Computed values

At the HSE06 level, an O vacancy with added S near the interface of amorphous ZrO2 on amorphous Al2O3 (0.1 Å into the amorphous Al2O3 from interface 1) (remark: one site in one model; a metastable level; this method missed its lab check) shows an E(+2/+1) − E$_{V}$, with E$_{V}$ of amorphous ZrO$_{2}$ of 2.60 eV and an E(+1/0) − E$_{V}$, with E$_{V}$ of amorphous ZrO$_{2}$ of 1.84 eV.
At the r2SCAN level, interstitial O near the interface of amorphous ZrO2 on amorphous SiO2 (0.6 Å into the amorphous ZrO2 from interface 1, bonded to 2 O at charge +2, bonded to 2 Si + 1 Zr at charge -2) (remark: one site in one model; a metastable level in HSE06; includes a wider rearrangement of the stack; the defect moves or rebonds away from this site; not converged with the cell's size; an unsure charge correction; its depth differs with its charge; the same calculation in HSE06 missed its lab check) shows an E(-1/-2) − E$_{V}$, with E$_{V}$ of amorphous ZrO$_{2}$ of 0.10 eV.